Simulation summary

Within HSE06, Th2SbON (Cmme) is found to have a theoretical Eg (direct) of 0.99 eV and a D_calc of 9.74 g/cm3. Experiment gives Th2SbON ((Na0.25Bi0.75)2O2Cl type, I4/mmm) a density of 9.76 g/cm³ (oxygen saturated, X-ray density). VBO4 (I-4) was studied in HSE06, where its theoretical Eg (direct) equals 4.55 eV. Ag3SrTa3O10 (Fmm2) was studied in PBE, where its theoretical Eg (direct) equals 1.63 eV. Within r²SCANh, SrGaGeH (P3m1) is found to have a theoretical Eg (direct) of 1.39 eV, a D_calc of 5.02 g/cm3 and a decomposition energy (negative if stable) of -57 meV per atom. Within HSE06, Tl2Ag2HfSe4 (C222) is found to have a theoretical Eg (direct) of 2.69 eV. HBO2 (P41) was studied in r2SCAN, where its theoretical Eg (direct) equals 7.09 eV. Within r²SCAN+rVV10, PtPoO4 (P21/c) is found to have a theoretical Eg (direct) of 1.33 eV. Na5InO4 (P-4m2) was studied in HSE06, where its theoretical Eg (direct) equals 3.22 eV. SrCaMnP2 (Cc) was studied in r2SCAN, where its theoretical Eg (direct) equals 1.09 eV. CaHgO2 (R-3m) was studied in HSE06, where its theoretical Eg (direct) equals 4.21 eV. Na2AuAs (P3121) was studied in HSE06, where its theoretical Eg (direct) equals 1.65 eV. Within HSE06, CsReF6 (P-1) is found to have a theoretical Eg (direct) of 1.99 eV.